First-principles data

AlGeS (R-3m), T/K = 600 by r²SCAN+rVV10 → phonon frequency at 50% of cumulative κ_lat (grain size 100 nm) 96 1/cm, phonon frequency at 90% of cumulative κ_lat (grain size 100 nm) 197 1/cm
ordered CdTe0.5Se0.5 (P3m1), T/K = 300 by r²SCAN+rVV10 → phonon frequency at 50% of cumulative κ_lat (grain size 100 nm) 35 1/cm, phonon frequency at 90% of cumulative κ_lat (grain size 100 nm) 89 1/cm
BiCo2BP2O10 (P2_1/m), T/K = 600 by r²SCAN+U → phonon frequency at 50% of cumulative κ_lat (grain size 100 nm) 61 1/cm, phonon frequency at 90% of cumulative κ_lat (grain size 100 nm) 315 1/cm
CoMnCr4S8 (F-43m), at 300 K by r2SCAN meta-GGA → phonon frequency at 50% of cumulative κ_lat (grain size 100 nm) 86 1/cm, phonon frequency at 90% of cumulative κ_lat (grain size 100 nm) 199 1/cm
La2MgZnS5 (Cmc2_1), T/K = 300 by r2SCAN meta-GGA → phonon frequency at 50% of cumulative κ_lat (grain size 100 nm) 56 1/cm, phonon frequency at 90% of cumulative κ_lat (grain size 100 nm) 138 1/cm
high-pressure orthorhombic FeP4, T/K = 300 by r2SCAN meta-GGA → phonon frequency at 50% of cumulative κ_lat (grain size 100 nm) 171 1/cm, phonon frequency at 90% of cumulative κ_lat (grain size 100 nm) 276 1/cm
Sr2InRuO6 (P2_1/c), T/K = 600 by r2SCAN meta-GGA → phonon frequency at 50% of cumulative κ_lat (grain size 100 nm) 67 1/cm, phonon frequency at 90% of cumulative κ_lat (grain size 100 nm) 349 1/cm
Y2ZrS5 (Pnma), T/K = 600 by r2SCAN meta-GGA → phonon frequency at 50% of cumulative κ_lat (grain size 100 nm) 61 1/cm, phonon frequency at 90% of cumulative κ_lat (grain size 100 nm) 162 1/cm
NiRhTaO6 (P42nm), at 300 K by r²SCAN+U → phonon frequency at 50% of cumulative κ_lat (grain size 100 nm) 90 1/cm, phonon frequency at 90% of cumulative κ_lat (grain size 100 nm) 253 1/cm
SrAl2Sb2O7 (R32), T/K = 300 by r2SCAN meta-GGA → phonon frequency at 50% of cumulative κ_lat (grain size 100 nm) 62 1/cm, phonon frequency at 90% of cumulative κ_lat (grain size 100 nm) 174 1/cm
Ba3Fe2WO9 (P-3m1), T/K = 300 by r²SCAN+U → phonon frequency at 50% of cumulative κ_lat (grain size 100 nm) 80 1/cm, phonon frequency at 90% of cumulative κ_lat (grain size 100 nm) 313 1/cm
CuMnCrS4 (Imma), T/K = 300 by r2SCAN meta-GGA → phonon frequency at 50% of cumulative κ_lat (grain size 100 nm) 76 1/cm, phonon frequency at 90% of cumulative κ_lat (grain size 100 nm) 178 1/cm
Gd2ZnTiO6 (P2_1/c), T/K = 600 by r2SCAN meta-GGA → phonon frequency at 50% of cumulative κ_lat (grain size 100 nm) 60 1/cm, phonon frequency at 90% of cumulative κ_lat (grain size 100 nm) 248 1/cm
BaMn3(PO4)3 (Imma), T/K = 600 by r²SCAN+U → phonon frequency at 50% of cumulative κ_lat (grain size 100 nm) 65 1/cm, phonon frequency at 90% of cumulative κ_lat (grain size 100 nm) 353 1/cm
ZnInAlTeSe3 (P1), at 600 K by r²SCAN+rVV10 → phonon frequency at 50% of cumulative κ_lat (grain size 100 nm) 40 1/cm, phonon frequency at 90% of cumulative κ_lat (grain size 100 nm) 78 1/cm
LuWO4Cl (P-1), at 300 K by r2SCAN meta-GGA → phonon frequency at 50% of cumulative κ_lat (grain size 100 nm) 49 1/cm, phonon frequency at 90% of cumulative κ_lat (grain size 100 nm) 220 1/cm
GeSiAsP (P3m1), T/K = 300 by r²SCAN+rVV10 → phonon frequency at 50% of cumulative κ_lat (grain size 100 nm) 90 1/cm, phonon frequency at 90% of cumulative κ_lat (grain size 100 nm) 193 1/cm
Ba8Te4Se3S (R-3m), at 300 K by r²SCAN+rVV10 → phonon frequency at 50% of cumulative κ_lat (grain size 100 nm) 47 1/cm, phonon frequency at 90% of cumulative κ_lat (grain size 100 nm) 86 1/cm
LiPdAlF6 (P-31c), T/K = 600 by r2SCAN meta-GGA → phonon frequency at 50% of cumulative κ_lat (grain size 100 nm) 73 1/cm, phonon frequency at 90% of cumulative κ_lat (grain size 100 nm) 158 1/cm
ordered PtSe1.5S0.5 (P-3m1), T/K = 300 by r²SCAN+rVV10 → phonon frequency at 50% of cumulative κ_lat (grain size 100 nm) 73 1/cm, phonon frequency at 90% of cumulative κ_lat (grain size 100 nm) 136 1/cm
KPrS2 (R-3m), T/K = 300 by r²SCAN+rVV10 → phonon frequency at 50% of cumulative κ_lat (grain size 100 nm) 76 1/cm, phonon frequency at 90% of cumulative κ_lat (grain size 100 nm) 134 1/cm
RbMnP (P4/nmm), T/K = 300 by r²SCAN+rVV10 → phonon frequency at 50% of cumulative κ_lat (grain size 100 nm) 60 1/cm, phonon frequency at 90% of cumulative κ_lat (grain size 100 nm) 137 1/cm
CaCuGe2O6 (P2_1/c), T/K = 600 by r2SCAN meta-GGA → phonon frequency at 50% of cumulative κ_lat (grain size 100 nm) 71 1/cm, phonon frequency at 90% of cumulative κ_lat (grain size 100 nm) 212 1/cm
Li8GeO6 (P6_3cm), T/K = 300 by r2SCAN meta-GGA → phonon frequency at 50% of cumulative κ_lat (grain size 100 nm) 98 1/cm, phonon frequency at 90% of cumulative κ_lat (grain size 100 nm) 216 1/cm